Formula & Symmetry & System & Functional & Surface energy σ [J m⁻²] \\
\hline
BaSrPt & P3m1 & (11-20) surface, 8.8 Å film & PBEsol & 0.59 \\